Simulation summary

[r²SCAN] Ag₂MnPuO₆ (R3̄, #148): sizes of spin moments (with spin-orbit coupling, Mn) = 2.56 μB, sizes of spin moments (with spin-orbit coupling, Pu) = 2.17 μB, net spin moment (with spin-orbit coupling) = 4.90 μB per formula unit
[r²SCAN] MnTeSe (F4̄3m, #216): sizes of spin moments (with spin-orbit coupling, Mn) = 3.41 μB, sizes of spin moments (with spin-orbit coupling, Te) = 0.29 μB
[r²SCAN] AgPbF6 (P-1): sizes of spin moments (with spin-orbit coupling, Ag) = 0.59 μB
[r2SCAN+U] Ra₃VO₅ (I4/mcm, #140): sizes of spin moments (with spin-orbit coupling, V) = 0.72 μB
[r²SCAN] WFePd₆ (P4/mmm, #123): sizes of spin moments (with spin-orbit coupling, Fe) = 3.49 μB
[r²SCAN] La₂₁Mn₈Sn₇C₁₂ (Fm3̄m, #225): sizes of spin moments (with spin-orbit coupling, Mn) = 2.18 μB
[r2SCAN+rVV10] Al2AmCl8 (P2/c): sizes of spin moments (with spin-orbit coupling, Am) = 6.47 μB, net spin moment (with spin-orbit coupling) = 6.87 μB per formula unit
[r2SCAN+U] LaUTiO₆ (P3̄1c, #163): sizes of spin moments (with spin-orbit coupling, U) = 0.83 μB, net spin moment (with spin-orbit coupling) = 0.93 μB per formula unit
[r2SCAN+U+rVV10] KPbMnBr₆ (P3̄1c, #163): sizes of spin moments (with spin-orbit coupling, Pb) = 0.16 μB, sizes of spin moments (with spin-orbit coupling, Mn) = 4.55 μB, net spin moment (with spin-orbit coupling) = 4.02 μB per formula unit
[r2SCAN+U] CeCm₃(PO₄)₄ (Cm, #8): sizes of spin moments (with spin-orbit coupling, Ce) = 0.94 μB, sizes of spin moments (with spin-orbit coupling, Cm) = 6.30 μB, net spin moment (with spin-orbit coupling) = 5.85 μB per formula unit
[r2SCAN+rVV10] YbInBr₄ (P2/m, #10): sizes of spin moments (with spin-orbit coupling, Yb) = 0.37 μB
[r2SCAN+U] EuMnTeO₆ (P312, #149): sizes of spin moments (with spin-orbit coupling, Eu) = 6.20 μB, sizes of spin moments (with spin-orbit coupling, Mn) = 3.19 μB, net spin moment (with spin-orbit coupling) = 9.98 μB per formula unit